{"formula": "Ti", "sg": "Fm-3m", "xc": "optB86b-vdW", "magnetization M [μ_B/atom]": 0.00}
{"formula": "CsLi3Hg2S4", "sg": "I-4m2", "xc": "r2SCAN+rVV10", "magnetization M [μ_B/atom]": 0.00}
{"formula": "ordered Cs1.5Na1.5Sb", "sg": "P-4m2, #115", "xc": "r2SCAN+rVV10", "magnetization M [μ_B/atom]": 0.00}
{"formula": "Na2NiPdF6", "sg": "R3", "xc": "r2SCAN+U", "magnetization M [μ_B/atom]": 0.00}
{"formula": "MnCuRb2Cl6", "sg": "Cmcm, #63", "xc": "r2SCAN+U+rVV10", "magnetization M [μ_B/atom]": 0.40}
{"formula": "La6N5F3", "sg": "R-3m, #166", "xc": "r²SCAN", "magnetization M [μ_B/atom]": 0.00}
{"formula": "Zr2Li8N5", "sg": "Imm2, #44", "xc": "r²SCAN", "magnetization M [μ_B/atom]": 0.00}
{"formula": "CrVO4", "sg": "P-421m", "xc": "PBE+U", "magnetization M [μ_B/atom]": 0.50}
{"formula": "AgCl2 (silver dichloride)", "sg": "P42/m, #84", "xc": "HSE06", "magnetization M [μ_B/atom]": 0.00}
{"formula": "Co2C (dicobalt carbide)", "sg": "P42/mnm, #136", "xc": "GGA-PBE", "magnetization M [μ_B/atom]": 0.14}
{"formula": "SnHf2Se5", "sg": "Pmmn, #59", "xc": "r2SCAN+rVV10", "magnetization M [μ_B/atom]": 0.00}
{"formula": "Cd3AsI3", "sg": "Cm, #8", "xc": "r²SCAN", "magnetization M [μ_B/atom]": 0.00}
{"formula": "AlCaLiN2", "sg": "P21/c, #14", "xc": "r2SCAN+rVV10", "magnetization M [μ_B/atom]": 0.00}
{"formula": "thenardite-type cadmium orthosilicate", "xc": "r2SCAN+rVV10", "magnetization M [μ_B/atom]": 0.00}
{"formula": "Cu2GeTe2", "sg": "R-3m, #166", "xc": "rev-vdW-DF2", "magnetization M [μ_B/atom]": 0.00}
{"formula": "TiNiAs", "sg": "P-62m", "xc": "r2SCAN+rVV10", "magnetization M [μ_B/atom]": 0.00}
{"formula": "Fe3CoO6", "sg": "R-3, #148", "xc": "r²SCAN", "magnetization M [μ_B/atom]": 0.00}
{"formula": "SrTl2Te4", "sg": "Cccm, #66", "xc": "r²SCAN", "magnetization M [μ_B/atom]": 0.00}
{"formula": "AgSr2O3", "sg": "Immm, #71", "xc": "r²SCAN", "magnetization M [μ_B/atom]": 0.00}
{"formula": "Au2BaSiS4", "sg": "C2221, #20", "xc": "HSEsol", "magnetization M [μ_B/atom]": 0.00}
{"formula": "Bi2CoTcO6", "sg": "P21/c", "xc": "r²SCAN", "magnetization M [μ_B/atom]": 0.00}
{"formula": "Tb2RhSn2", "sg": "C2/m", "xc": "GGA-PBE", "remark": "4f moments left out", "magnetization M [μ_B/atom]": 0.00}
{"formula": "LiNbO2 (lithium niobite)", "sg": "R-3m, #166", "xc": "r²SCAN", "magnetization M [μ_B/atom]": 0.00}
{"formula": "WCd2MgO6", "sg": "C2/m, #12", "xc": "HSEsol", "magnetization M [μ_B/atom]": 0.00}